AlOs in Pm$\bar{3}$m, #221, vacancy-mediated lithium diffusion, substituting for Os, as a complex with a vacant Os site by optB86b-vdW on r2SCAN geometries (remark: not checked against measurements) -> solute–vacancy binding energy (positive = attractive) 0.26 eV
C$_{2}$SiTi$_{3}$ in P6$_{3}$/mmc, #194, vacancy-mediated potassium diffusion, substituting for Si, as a complex with a vacant Si site by r²SCAN (remark: not checked against measurements) -> solute–vacancy binding energy (positive = attractive) -0.07 eV
RuTi in Pm$\bar{3}$m, #221, vacancy-mediated nickel diffusion, substituting for Ru, as a complex with a vacant Ru site by PBEsol on r2SCAN geometries (remark: not checked against measurements) -> solute–vacancy binding energy (positive = attractive) 0.12 eV
CHf in Fm$\bar{3}$m, #225, vacancy-mediated rhodium diffusion, substituting for C, as a complex with a vacant C site by r²SCAN (remark: not checked against measurements) -> solute–vacancy binding energy (positive = attractive) 0.28 eV
MoP in P$\bar{6}$m2, #187, vacancy-mediated calcium diffusion, substituting for Mo, as a complex with a vacant Mo site by optB86b-vdW on r2SCAN geometries (remark: not checked against measurements; a structure wasn't relaxed in its final electronic state) -> solute–vacancy binding energy (positive = attractive) 0.25 eV
CW in P$\bar{6}$m2, #187, vacancy-mediated indium diffusion, substituting for C, as a complex with a vacant C site by optB86b-vdW on r2SCAN geometries (remark: not checked against measurements) -> solute–vacancy binding energy (positive = attractive) 0.54 eV
AlNi in Pm$\bar{3}$m, #221, vacancy-mediated beryllium diffusion, substituting for Al, as a complex with a vacant Al site by optB86b-vdW on r2SCAN geometries (remark: not checked against measurements; in the lowest pair an atom of Ni has filled the Al vacancy and left its own site empty) -> solute–vacancy binding energy (positive = attractive) 0.01 eV
NTa in P$\bar{6}$m2, #187, vacancy-mediated platinum diffusion, substituting for N, as a complex with a vacant N site by r²SCAN (remark: not checked against measurements; the host rearranges differently round the pair and the lone vacancy) -> solute–vacancy binding energy (positive = attractive) 1.12 eV
CNb in Fm$\bar{3}$m, #225, vacancy-mediated antimony diffusion, substituting for Nb, as a complex with a vacant Nb site by PBEsol on r2SCAN geometries (remark: not checked against measurements; the ideal crystal is unstable in this method) -> solute–vacancy binding energy (positive = attractive) 0.07 eV
Ru2Al3 in I4/mmm, Mg migration by the vacancy mechanism, on Ru's site, paired with a vacancy of Ru by r²SCAN (remark: not checked against measurements) -> solute–vacancy binding energy (positive = attractive) 0.39 eV
Ni3Si in Pm-3m, Co migration by the vacancy mechanism, on Ni's site, paired with a vacancy of Ni by r²SCAN (remark: not checked against measurements) -> solute–vacancy binding energy (positive = attractive) 0.03 eV
AlRh in Pm$\bar{3}$m, #221, vacancy-mediated platinum diffusion, substituting for Al, as a complex with a vacant Al site by RPBE on r2SCAN geometries (remark: not checked against measurements) -> solute–vacancy binding energy (positive = attractive) -0.13 eV
IrO2 in P42/mnm, In migration by the vacancy mechanism, on Ir's site, paired with a vacancy of Ir by PBEsol on r2SCAN geometries (remark: not checked against measurements) -> solute–vacancy binding energy (positive = attractive) 0.02 eV
Si$_{2}$W in I4/mmm, #139, vacancy-mediated potassium diffusion, substituting for Si, as a complex with a vacant Si site by PBEsol on r2SCAN geometries (remark: not checked against measurements; may not be converged with the cell's size) -> solute–vacancy binding energy (positive = attractive) 1.16 eV
Al$_{2}$Au in Fm$\bar{3}$m, #225, vacancy-mediated beryllium diffusion, substituting for Al, as a complex with a vacant Al site by optB86b-vdW on r2SCAN geometries (remark: not checked against measurements) -> solute–vacancy binding energy (positive = attractive) 0.01 eV
AlCTa$_{2}$ in P6$_{3}$/mmc, #194, vacancy-mediated yttrium diffusion, from substitutional Y on the Al sublattice plus an Al vacancy, the most stable pair having Y on an Ta site by RPBE on r2SCAN geometries (remark: not checked against measurements; the host rearranges differently round the pair and the lone vacancy) -> solute–vacancy binding energy (positive = attractive) 0.39 eV
Al$_{3}$Ni$_{2}$ in P$\bar{3}$m1, #164, vacancy-mediated rhenium diffusion, substituting for Ni, as a complex with a vacant Ni site by PBEsol on r2SCAN geometries (remark: not checked against measurements) -> solute–vacancy binding energy (positive = attractive) 0.38 eV